{"formula": "HfSi3O8", "sg": "Immm", "xc": "r²SCAN", "remark": "doubtful: the cell and its end members may not have kept one structure", "energy of mixing ΔE_mix (reference states: HfO2 and SiO2, both in space group P42/mnm) [meV atom⁻¹]": 171.2}